At the DFT-HSE06 level, Y2Se5 (Cmcm) shows a calculated band gap of 0.0 eV.